According to HSE06 + transition-state theory with a kT/h prefactor, a Si dangling bond back-bonded to three O atoms near the interface of SiO2 on Si0.75Ge0.25(110) strained to Si (4.3 Å into the amorphous SiO2 from interface 2, total charge 0, reaction: Si-F + H2O → Si-OH + HF) (remark: one path at one site in one model; not checked against measurements) has an order of magnitude, log10(k/s⁻¹), of the forward rate with zero-point vibrational energy correction at 125 °C of -1.5, an order of magnitude, log10(k/s⁻¹), of the forward rate with zero-point vibrational energy correction at 400 °C of 4.6, a base-10 logarithm of the reverse rate constant (s⁻¹) including zero-point energy at 125 °C of 4.4 and a base-10 logarithm of the reverse rate constant (s⁻¹) including zero-point energy at 400 °C of 8.1.
At the r2SCAN + transition-state theory with a kT/h prefactor level, a regular Si-O bond near the interface of nitrided SiO2 on Si(001) (0.9 Å into the amorphous SiO2 from interface 1, total charge 0, reaction: among the atoms of Si-O + H2O, a step that breaks O-H and forms Si-O and O-H) (remark: one path at one site in one model; a more direct path may be much lower; a higher saddle may be missing; the reactants have a lower arrangement; not checked against measurements) shows an order of magnitude, log10(k/s⁻¹), of the forward rate with zero-point vibrational energy correction at 125 °C of -12.2 and an order of magnitude, log10(k/s⁻¹), of the forward rate with zero-point vibrational energy correction at 400 °C of -1.7.
At the r2SCAN+rVV10 + transition-state theory with a kT/h prefactor level, a dangling O bond (O bonded to only one Al) near the amorphous Al2O3/single-layer WSe2 interface (1.1 Å into the amorphous Al2O3 from interface 2, total charge 0, reaction: O-H → bare O + H on a nearby anion) (remark: one path at one site in one model; not checked against measurements) shows an order of magnitude, log10(k/s⁻¹), of the forward rate with zero-point vibrational energy correction at 125 °C of 2.5 and an order of magnitude, log10(k/s⁻¹), of the forward rate with zero-point vibrational energy correction at 400 °C of 7.0.
At the LC-ωPBE + transition-state theory with a kT/h prefactor level, a Si dangling bond (backed by three Si, a centre of the Pb family) near the interface of HfO2/SiO2 stack on Si(110) (0.8 Å into the Si from interface 4, the lower (110) face of Si against SiO2, total charge 0, reaction: Si• + H2 → Si-H + H) (remark: one path at one site in one model; the released atom ends up bonded, not free; the same calculation in HSE06 missed its lab check) shows an order of magnitude, log10(k/s⁻¹), of the forward rate with zero-point vibrational energy correction at 125 °C of 2.4, an order of magnitude, log10(k/s⁻¹), of the forward rate with zero-point vibrational energy correction at 400 °C of 6.9, a base-10 logarithm of the reverse rate constant (s⁻¹) including zero-point energy at 125 °C of 2.0 and a base-10 logarithm of the reverse rate constant (s⁻¹) including zero-point energy at 400 °C of 6.7.
According to HISS + transition-state theory with a kT/h prefactor, Si DB with N_2O backbonding near the Si4O5N2/Si(001) interface (1.9 Å into the amorphous Si4O5N2 from interface 1, total charge 0, reaction: Si• + H2S → Si-SH + H) (remark: one path at one site in one model; not checked against measurements) has an order of magnitude, log10(k/s⁻¹), of the forward rate with zero-point vibrational energy correction at 125 °C of 6.8 and an order of magnitude, log10(k/s⁻¹), of the forward rate with zero-point vibrational energy correction at 400 °C of 9.5.
At the r2SCAN + transition-state theory with a kT/h prefactor level, a regular Si-O bond near the interface of SiO2 on the polar faces of Al0.25Ga0.75N (1.6 Å into the amorphous SiO2 from interface 1, the metal face, (0001), of Al0.25Ga0.75N against SiO2, total charge 0, reaction: Si-O + HF → Si-F + H-O) (remark: one path at one site in one model; may include a change elsewhere in the stack; not checked against measurements) shows an order of magnitude, log10(k/s⁻¹), of the forward rate with zero-point vibrational energy correction at 125 °C of -8.1, an order of magnitude, log10(k/s⁻¹), of the forward rate with zero-point vibrational energy correction at 400 °C of 0.7, a base-10 logarithm of the reverse rate constant (s⁻¹) including zero-point energy at 125 °C of -21.6 and a base-10 logarithm of the reverse rate constant (s⁻¹) including zero-point energy at 400 °C of -7.3.
According to r2SCAN+rVV10 + transition-state theory with a kT/h prefactor, an O vacancy near the interface of SiO2 on the polar faces of GaN (1.1 Å into the amorphous SiO2 from interface 2, the N face, (000-1), of GaN against SiO2, total charge 0, reaction: Si-Si + a free H atom → Si• + H-Si, or a bridge of H) (remark: one path at one site in one model; not checked against measurements) has an order of magnitude, log10(k/s⁻¹), of the forward rate with zero-point vibrational energy correction at 125 °C of 5.3, an order of magnitude, log10(k/s⁻¹), of the forward rate with zero-point vibrational energy correction at 400 °C of 8.6, a base-10 logarithm of the reverse rate constant (s⁻¹) including zero-point energy at 125 °C of -6.7 and a base-10 logarithm of the reverse rate constant (s⁻¹) including zero-point energy at 400 °C of 1.5.
According to HSE06 + transition-state theory with a kT/h prefactor, a threefold-coordinated Si atom with one dangling bond and three Si neighbours, near the interface between Al2O3 and Si(001) (0.5 Å into the Si from interface 2, the lower (001) face of Si against Al2O3, total charge 0, reaction: Si-H + H′2 → Si-H′ + HH′) (remark: one path at one site in one model; this method missed its lab check) has an order of magnitude, log10(k/s⁻¹), of the forward rate with zero-point vibrational energy correction at 125 °C of -19.2, an order of magnitude, log10(k/s⁻¹), of the forward rate with zero-point vibrational energy correction at 400 °C of -5.9, a base-10 logarithm of the reverse rate constant (s⁻¹) including zero-point energy at 125 °C of -18.1 and a base-10 logarithm of the reverse rate constant (s⁻¹) including zero-point energy at 400 °C of -5.2.